{"compound": "amorphous 2:2:1 indium-gallium-zinc oxide", "system": "In atom (bonded to 6 O; to 5 O without the defect; 3.24 Å from the defect) at interstitial H (charge -1; as a hydroxyl; nearest metals In at 2.5 Å, In at 2.7 Å, Ga at 2.8 Å, In at 2.8 Å and In at 2.9 Å)", "method": "DFT-r2SCAN", "remark": "such values missed their lab check, which had only other elements; a learned potential made the glass; metals trap two of the electrons, and in HSE06 such forms are almost never as stable as charge +1", "quadrupole coupling C_Q of ¹¹⁵In [MHz]": -305, "field-gradient asymmetry η": 0.44}
{"compound": "SiH3(ads) on (Co,Si)-terminated CoSi(100) with Cl preadsorbed at 8.5 nm⁻²", "system": "1.17 nm² cell", "method": "rev-vdW-DF2", "remark": "the surface itself rearranges", "net Bader charge on the adsorbate [e]": 0.24, "work function change on adsorption [eV]": -0.05, "highest harmonic wavenumber of the adsorbate [cm-1]": 2230}
{"compound": "(0001) face of alpha-quartz SiO2 bearing 9.7 geminal silanols per square nanometer", "system": "etch step (*O)2SiF2 + HBr(g) → (*O)SiBrF2 + *OH (HBr breaking the Si-O back bond), 1.44 nm² cell", "method": "HSE06-D3(BJ)//r2SCAN+rVV10", "remark": "r2SCAN+rVV10 missed its lab check on barriers", "activation barrier (from the adsorbed state) [eV]": 1.77, "transition-state energy (relative to the separated reactants) [eV]": 1.24, "reverse barrier [eV]": 0.58}
{"compound": "SiC", "space_group": "F-43m", "system": "recoiling C atom, bonded to 4 Si, 184-atom cell at 0 K, kicked along [0.75 0.4 1], 54° from pointing at a bonded neighbour, on a line that passes 1.0 Å from the C atom 2.9 Å ahead", "method": "r2SCAN molecular dynamics", "greatest kinetic energy of any other atom (after a recoil of 29.7 eV) [eV]": 2.7}
{"compound": "gas-phase dissociative ionization e⁻ + GaBr3(OMe2) → GaBr2(OMe2)⁺ + Br + 2 e⁻", "method": "PBE0-D3(BJ)//ωB97X-D3(BJ)", "remark": "not checked against measurements", "thermochemical threshold energy at 0 K [eV]": 10.22}
{"compound": "neutral Na atom interacting with a neutral Xe atom in vacuum", "system": "lowest electronic state found, relative to the separate atoms", "method": "scalar-relativistic ωB97M-V", "remark": "not checked against measurements", "interaction energy (2 Å apart) [eV]": 4.206, "interaction energy (2.2 Å apart) [eV]": 2.239, "interaction energy (2.4 Å apart) [eV]": 1.220, "interaction energy (2.6 Å apart) [eV]": 0.691, "interaction energy (2.8 Å apart) [eV]": 0.411, "interaction energy (3 Å apart) [eV]": 0.258}
{"compound": "random diamond-cubic Si0.917Ge0.083 alloy", "method": "DFT-r2SCAN", "lattice constant a [Å]": 5.461, "mean Ge-Ge bond length [Å]": 2.437, "mean Ge-Si bond length [Å]": 2.395, "mean Si-Si bond length [Å]": 2.359}
{"compound": "stack of pseudomorphic Ge on Si0.25Ge0.75(001)", "system": "interface 1", "method": "DFT-r2SCAN", "remark": "not checked against measurements", "conduction band offset (CBM of Si0.25Ge0.75 less that of Ge) [eV]": -0.07}
{"compound": "loss of one Cl ligand (Al(Me-amd)Cl2* → Al(Me-amd)Cl* + Cl*) on the Al/Sc-terminated Al3Sc(111) slab", "system": "Me-amd: N,N'-dimethylacetamidinate", "method": "harmonic transition-state theory on r2SCAN+rVV10//rev-vdW-DF2", "remark": "the same calculation in rev-vdW-DF2 missed its lab check on barriers; an earlier saddle may be higher", "log10 of the backward rate constant in s⁻¹ (300 °C, per site at unit coverages)": 8.6, "log10 of the reaction probability per collision from the gas (300 °C)": 0.0}
{"compound": "gas-phase reaction SbCl2(OtBu) → SbCl2 + OtBu", "method": "a collision-limit estimate on ωB97M-V//PBE0-D3(BJ)", "remark": "not checked against measurements", "log10 of an upper bound on the high-pressure rate constant in s⁻¹ (200 °C)": -13.7, "log10 of an upper bound on the high-pressure rate constant in s⁻¹ (300 °C)": -7.9, "log10 of an upper bound on the high-pressure rate constant in s⁻¹ (400 °C)": -3.8}
{"compound": "amorphous Si3N4 with 4.3 NH2 and 4.3 NH per nm²", "system": "reaction [C2H3O2]* + Mo(PhEt)2 → [C2H3O2]Mo(PhEt)* + PhEt (Mo(PhEt)2 = bis(ethylbenzene)molybdenum) at a full inhibitor layer of acetic acid (bound by AcOH + NH2* → C2H3O2* + NH3; 4.3 per nm²), 1.16 nm² cell, gas at 10 Pa", "method": "transition-state theory on rev-vdW-DF2//r2SCAN+rVV10", "remark": "not checked against measurements; crowded by its periodic images; from a constrained structure, not a true saddle; its edge-sharing tetrahedra may be unusually reactive; one patch of a glass that a learned potential made; the slab has a lower form; the top may be a constrained point on the way into the layer; with estimated vibrations", "log10 of the net rate per site in s⁻¹, ignoring competing reactions (150 °C)": -22.7, "log10 of the net rate per site in s⁻¹, ignoring competing reactions (250 °C)": -18.9, "log10 of the net rate per site in s⁻¹, ignoring competing reactions (350 °C)": -16.4}
{"compound": "V_O defect in the interface region of a-Al2O3 on a-SiO2", "system": "4.1 Å into the amorphous Al2O3 from interface 2, at a site bonded to 3 Al", "method": "DFT-HSE06", "remark": "one site in one model; the carrier is trapped on other atoms nearby; this method missed its lab check", "isotropic Al-27 hyperfine coupling of the atom with the most spin (charge state +1) [MHz]": 1422.0}
{"compound": "Si–Ge bond cleavage in Si(GeH3)(OH)2-GeH3 (SiGe cluster model) by HF with acetic acid in aqueous solution", "system": "3 further explicit waters, etchant at 1 mol/L, its parts already together, associative path", "method": "ωB97M-V/SMD//B3LYP-D4", "remark": "this method missed its lab check; ωB97M-V's barriers for Ge and SiGe are far above those from measured etch rates", "gas-phase electronic part of the Gibbs energy barrier at 25 °C [kJ/mol]": 12.5, "continuum solvation part of the Gibbs energy barrier at 25 °C [kJ/mol]": -26.3, "zero-point part of the Gibbs energy barrier at 25 °C [kJ/mol]": 8.7, "thermal enthalpy part of the Gibbs energy barrier at 25 °C [kJ/mol]": -1.2, "entropic (-TΔS) part of the Gibbs energy barrier at 25 °C [kJ/mol]": 58.3}
{"compound": "Ru(0001) with one hcp-bound O atom per four top-layer Ru atoms (2×2 periodicity)", "system": "C atom (in C14H17Ru; bonded to H, 2 C and Ru; one of 7 alike) of the adsorbed product of the step Ru(EtCp)2 → C14H17Ru* + H* (Ru(EtCp)2 dissociates at a C-H bond of an ethyl's CH3), coverage 0.99 per nm²", "method": "RPBE ΔSCF on r2SCAN+rVV10 geometries", "remark": "not checked against measurements; the product may have lower forms", "core-level C 1s binding-energy shift (relative to C bonded to H, 2 C and Ru in gaseous Ru(EtCp)2, 1.43, 1.43 and 2.18 Å from its heavy neighbours, after adding the adsorbate-free surface's work function) [eV]": -0.30}
{"compound": "the reaction IrF6(g) + 5/2 SiH3Cl(g) → IrSi(s) + 3/2 SiF4(g) + 5/2 H2(g) + 5/2 HCl(g)", "method": "rev-vdW-DF2", "remark": "this method missed its lab check, putting depositions too far uphill", "electronic reaction energy [eV]": -13.35, "reaction free energy with each gas at 1 bar (200 °C) [eV]": -14.98, "reaction free energy with each gas at 1 bar (300 °C) [eV]": -15.30, "reaction free energy with each gas at 1 bar (400 °C) [eV]": -15.62}
{"compound": "single Pd atom on suspended 1H-MoS2 monolayer with a 21.8° 5-7 tilt grain boundary having S-S bonds", "system": "where it lands", "method": "r2SCAN+rVV10", "remark": "the spin state depends on the k-mesh", "Hirshfeld moment of Pd [μB]": 0.11, "net spin moment [μB]": 2}